1. amorphous-phase InGaZnO4, O atom (neighbours Ga at 1.82 Å (which has 4 O), Zn at 1.90 Å (4 O), Zn at 2.05 Å (4 O); 2.6 Å from the defect) at interstitial H (charge -1; as H on metal; nearest metals In at 1.8 Å, In at 1.9 Å, Ga at 3.1 Å, Ga at 3.2 Å and Zn at 3.4 Å): DFT (r2SCAN) (remark: such values missed their lab check; a learned potential made the glass; usually not the lowest form at this charge; includes a lasting rearrangement of the glass) quadrupole coupling C_Q of ¹⁷O -3.97 MHz, field-gradient asymmetry η 0.75
2. gas-phase reaction TiCl → Ti + Cl: a collision-limit estimate on PBE0-D3(BJ) (remark: not checked against measurements; a ground state's spin is unsure) log10 of an upper bound on the high-pressure rate constant in s⁻¹ (200 °C) -35.9, log10 of an upper bound on the high-pressure rate constant in s⁻¹ (300 °C) -27.1, log10 of an upper bound on the high-pressure rate constant in s⁻¹ (400 °C) -20.8
3. a-In-Ga-O (cation ratio In:Ga = 1:5), O atom (bonded to 3 Ga at 1.86 to 1.93 Å) (the lower in coupling of 2 such), quenched structure 1, no defects: DFT (r2SCAN) (remark: such values missed their lab check; a learned potential made the glass) quadrupole coupling C_Q of ¹⁷O 5.51 MHz, field-gradient asymmetry η 0.23
4. rutile SnO2, oxygen divacancy (v_O–v_O), charge-state-specific ground-state geometry: hybrid DFT (HSE06) (remark: not checked against measurements) change in formation energy at a hydrostatic volume change of -1.5% (charge +2, Fermi level at the valence band top) 34 meV, change in formation energy at a hydrostatic volume change of +1.5% (charge +2, Fermi level at the valence band top) -56 meV, change in formation energy at -2% biaxial strain in the (001) plane (charge +2, Fermi level at the valence band top) 227 meV, change in formation energy at +2% biaxial strain in the (001) plane (charge +2, Fermi level at the valence band top) -358 meV, change in formation energy at -1% strain under uniaxial stress along [100] (charge +2, Fermi level at the valence band top) 21 meV, change in formation energy at +1% strain under uniaxial stress along [100] (charge +2, Fermi level at the valence band top) -40 meV